| Compound | Symmetry | Case | Method | Remark | Result |
|---|---|---|---|---|---|
| ordered Zr0.25Ti0.75N | No. 221 | - | r2SCAN+rVV10 | - | magnetic moment 0.00 μB per atom |
| SeF6 | No. 148 | - | r2SCAN+D4 | - | calculated VBM–CBM gap 5.29 eV |
| BiMg3Sb | No. 156 | (11-20) surface plane | r2SCAN | - | r2SCAN-calculated energy of nondissociative adsorption of H2 -0.15 eV |
| Hf3MnFe8 | R3m | (01-18) surface | r2SCAN | - | surface formation energy 2.56 J m⁻² |
| AcNbO4 | I41/a | - | GW (G0W0 from r2SCAN) | - | calculated VBM–CBM gap 6.70 eV |
| In4CdSb4S | No. 160 | - | r2SCAN+rVV10 | - | elongation of the Wulff polyhedron 1.07; flatness of the Wulff polyhedron 1; surface area fraction of the dominant form on the equilibrium crystal shape 51 %; ⟨γ⟩_Wulff 0.51 J m⁻²; E_f of a 5 nm nanoparticle -0.143 eV per atom; equilibrium morphology sphericity 0.911 |
| half-Heusler BiNiYb | - | (110) surface plane | r2SCAN+rVV10 | - | surface formation energy 1.21 J m⁻² |
| Bi2Au2Ca3 | No. 65 | - | r2SCAN | - | magnetic moment 0.00 μB per atom |
| TbB | No. 166 | - | r2SCAN+D4 | - | ⟨γ⟩_Wulff 1.22 J m⁻²; surface area fraction of the dominant form on the equilibrium crystal shape 31 %; flatness of the Wulff polyhedron 1.38; elongation of the Wulff polyhedron 1; equilibrium morphology sphericity 0.94; E_f of a 5 nm nanoparticle -0.281 eV per atom |
| Rh3Cr2 | No. 139 | - | r2SCAN+rVV10 | - | calculated VBM–CBM gap 0.00 eV |
| VCrLaCaO6 | No. 7 | - | r2SCAN+U (on a learned potential's structures, which DFT didn't relax again where its forces were small, with any size correction from that potential's own relaxations) | here with no correction for the supercell's size | activation barrier for oxygen vacancy migration in three dimensions 0.97 eV |
| Fe2Co13 | P-1 | (120) surface | r2SCAN | - | surface formation energy 2.43 J m⁻² |